Calculated properties

[DFT-r2SCAN] CuPd4Se8 (space group F-43m): electrons per atom (filled shells, Cu 3d) = 9.7, band centre from the Fermi level (filled shells, Cu 3d) = -2.70 eV, electrons per atom (filled shells, Pd 4d) = 8.7, band centre from the Fermi level (filled shells, Pd 4d) = -4.22 eV, electrons per atom (filled shells, Se 4p) = 4.4, band centre from the Fermi level (filled shells, Se 4p) = -3.58 eV
[r²SCAN+rVV10] monoclinic Cs8O3I2 (space group C2/m, no. 12): field gradient Vzz (I) = 2.36 ×10²¹ V/m², field gradient's asymmetry (I) = 0.46, quadrupole coupling size (I) = 39.3 MHz, highest NQR line (I) = 11.4 MHz
[DFT-r2SCAN] tetragonal ordered Hf0.5Zr0.5O2 (space group I41/a, no. 88): quadrupole coupling size (Zr) = 26.0 MHz, highest NQR line (Zr) = 7.80 MHz, field gradient Vzz (O) = 0.86 ×10²¹ V/m², field gradient's asymmetry (O) = 0.15, quadrupole coupling size (O) = 0.534 MHz, highest NQR line (O) = 0.160 MHz
[r²SCAN+rVV10] monoclinic FrAsH (space group C2/m, no. 12): energy above hull = 0.0 meV/atom, density = 5.69 g/cm³, formation energy with spin-orbit coupling = -0.385 eV/atom
[DFT-r2SCAN] cubic AgAl5S8 (space group F-43m, no. 216): field gradient Vzz (Ag) = 0.00 ×10²¹ V/m²
[DFT-HSE06] orthorhombic ordered Ba1.5Sr1.5MoN4 (space group P212121, no. 19): theoretical least direct gap = 3.13 eV, theoretical band gap with spin-orbit coupling = 3.12 eV
[r²SCAN+rVV10 shifted to the HSE06 gap] triclinic C11H11NO6 (space group P-1, no. 2): refractive index at long wavelengths = 1.73, electronic permittivity = 3.00, refractive index at 589 nm = 1.78, birefringence at long wavelengths = 0.283, birefringence at 589 nm = 0.345, Abbe number = 19
[r²SCAN+rVV10 shifted to the HSE06 gap] orthorhombic GeSbSe (space group Pnna, no. 52): refractive index at 589 nm (along a) = 4.17, refractive index at 589 nm (along b) = 4.05, refractive index at 589 nm (along c) = 4.67
[DFT-r2SCAN] monoclinic Sc2HfCo2 (space group C2/c, no. 15): plasma frequency = 2.52 eV, rms Fermi velocity = 2.40 ×10⁵ m/s, resistivity times mean free path = 19.7 ×10⁻¹⁶ Ω m², lowest plasma frequency = 2.17 eV, highest plasma frequency = 2.95 eV, resistivity times mean free path along best axis = 15.2 ×10⁻¹⁶ Ω m²
[r²SCAN with spin–orbit coupling] monoclinic CsTlCdBr4 (space group P21/m, no. 11): valence spin splitting = 0.00 meV, valence spin splitting coefficient α = 0.00 eV Å, conduction spin splitting = 0.00 meV, conduction spin splitting coefficient α = 0.00 eV Å
[r²SCAN+rVV10] orthorhombic Ca3YTe4 (space group Cmmm, no. 65): volume = 30.9 Å³ per atom
[r²SCAN+rVV10] monoclinic C18H22I2N2O7 (space group C2, no. 5): field gradient Vzz (N) = 2.20 ×10²¹ V/m², field gradient's asymmetry (N) = 0.84, quadrupole coupling size (N) = 1.09 MHz, highest NQR line (N) = 1.04 MHz, field gradient Vzz (I) = 110 ×10²¹ V/m², field gradient's asymmetry (I) = 0.09